Computed values

We ran r2SCAN meta-GGA on the (31-1) surface of Mg2Mn2C3 [C2/m, no. 12] and found that its surface energy is 1.29 J/m².

We ran r2SCAN meta-GGA on the (33-1) surface of MgZn2Se3 [Cc, no. 9] and found that its surface energy is 0.46 J/m².

When the (010) surface of Mn2Ni [Pnma, no. 62] is calculated with r2SCAN meta-GGA, the surface energy is 1.93 J/m².

We ran r2SCAN meta-GGA on the (211) surface of SiO2 [I-42d, no. 122] (remark: may be polar) and found that its surface energy is 1.98 J/m². When SiO2 (phase not stated) is measured, the mean surface energy is 0.3 J/m².

When the (110) surface of Ca2Ru2O7 [Fd-3m, no. 227] is calculated with r2SCAN meta-GGA, the surface energy is 1.32 J/m².

We ran DFT (PBEsol) on the (101) surface of CrCoAl2 [P4/mmm, no. 123] and found that its surface energy is 2.21 J/m².

When the (110) surface of Hg2SnS4 [P-42m, no. 111] is calculated with r2SCAN+rVV10, the surface energy is 0.41 J/m².

When the (01-1) surface of Ag2BiIO6 [P-1] is calculated with r2SCAN+rVV10, the surface energy is 0.63 J/m².

When the (0001) surface of Co2Rh [P63/mmc, no. 194] is calculated with r2SCAN meta-GGA, the surface energy is 2.50 J/m².

When the (102) surface of Nb15Al3Sn2 [P-4m2, no. 115] is calculated with r2SCAN meta-GGA, the surface energy is 2.13 J/m².

We ran r2SCAN+rVV10 on the (105) surface of BaCdInBi2 [I-4m2, no. 119] and found that its surface energy is 0.36 J/m².

When the (103) surface of SrAg2Se2 [I41/amd, no. 141] is calculated with r2SCAN meta-GGA, the surface energy is 0.44 J/m².

When the (113) surface of CaLuCo2C2 [P-4m2, no. 115] is calculated with r2SCAN meta-GGA, the surface energy is 1.79 J/m².

When the (100) surface of VTe4 [P4/mcc, no. 124] is calculated with r2SCAN+rVV10, the surface energy is 0.27 J/m².

We ran r2SCAN meta-GGA on the (101) surface of Na2CdZnBr4 [I-42m, no. 121] (remark: perhaps lowered by a distortion) and found that its surface energy is 0.03 J/m².

When the (101) surface of HgCdGeSiP4 [I-4] is calculated with r2SCAN+rVV10 (remark: may be polar), the surface energy is 1.01 J/m².